Computed values

Calculations on Mo3NTe3 [R-3] with r2SCAN yield a density of 5.98 g/cm^3, a ΔE vs. competing phases of 235 meV atom⁻¹ and a cohesive energy of 4.21 eV per atom.